Simulation summary

| Formula | Space group | System | Method | E_CBM − E_VBM of the bands used (HSE06+SOC) [eV] |
|---|---|---|---|---|
| alpha-SnSe | Pnma | temperature: 600, bands: hse06, carriers: electrons, doping: 19 | r2SCAN's bands fitted to HSE06's (with spin-orbit coupling) | 0.36 |
| tetragonal Be2GeSiN4 | I-4 | temperature: 300, bands: hse06, carriers: holes, doping: 19 | r2SCAN's bands fitted to HSE06's (with spin-orbit coupling) | 4.70 |
| tetragonal Bi2Mg3 | I-42d | temperature: 600, bands: hse06, carriers: holes, doping: 19 | r2SCAN's bands fitted to HSE06's (with spin-orbit coupling) | 0.36 |
| InGaO3 | R-3 | temperature: 300, bands: hse06, carriers: electrons, doping: 19 | r2SCAN's bands fitted to HSE06's (with spin-orbit coupling) | 3.42 |